Computed values

With DFT (r2SCAN), we obtain for Lu₇CmMo₁₂O₄₈ (P1) a volume of 20.2 Å³ per atom.
With DFT (r2SCAN), we obtain for HoMo₂SbO₉ (C2/c) a volume of 15.4 Å³ per atom.
Calculations on Al₂W₃N₆ (Cmcm) with DFT (r2SCAN) yield a volume of 10.5 Å³ per atom.
Calculations on Er₂ZnSi₃ (Fmmm) with DFT (r2SCAN) yield a volume of 18.3 Å³ per atom.
With DFT (r2SCAN), we obtain for Sc₅AgPb₃ (P6₃/mcm) a volume of 23.1 Å³ per atom.
With DFT (r2SCAN), we obtain for MnRh2Ga2Al2 (R-3m) a volume of 14.8 Å³ per atom.
Calculations on Hf₄TiC₅ (I4/m) with DFT (r2SCAN) yield a volume of 12.1 Å³ per atom.
With r2SCAN+rVV10, we obtain for HfRuTe (F-43m) a volume of 20.3 Å³ per atom.